Q: What does DFT-PBEsol give for a (110)-oriented surface of AlPd$_{2}$Zr$_{3}$ in P4/mmm, #123 (slab thickness = 8.5 Å)?
A: The average DOS within approximately ±0.2 eV of the Fermi level is 1.199 states/eV per atom.